Calculated properties

r2SCAN+rVV10 gives the (101) surface of BaMgTe2 (Pnma) an ionization potential of 4.76 eV.